With DFT (PBEsol), we obtain for MgRePd₆ (I4mm, No. 107) a ΔHf of -0.17 eV per atom. With EAM (force field), we obtain for CuPdAu₇ (P-31m, No. 162) a Voigt–Reuss–Hill shear modulus of 32.85 GPa, a VRH Young's modulus of 92.50 GPa, a highest Gamma-point phonon wavenumber of the calculated cell of 164.3 cm⁻¹, a configurational energy (P312 ordering taken as zero) of 1.089 meV atom⁻¹, a Poisson's ratio νH in the Hill approximation of 0.408 and an aggregate compressional wave velocity VP of 3.462 km/s. With r2SCAN meta-GGA, we obtain for Mo12Al3Ir (Fm-3) (on the lattice of Mo12Co3Ir) a D(E) averaged from about 0.4 eV below to about 0.4 eV above EF of 0.657 states/eV per atom. With r2SCAN meta-GGA, we obtain for Ca₅Al₄Sn (P4/mmm, No. 123) a ΔHf of -0.30 eV per atom.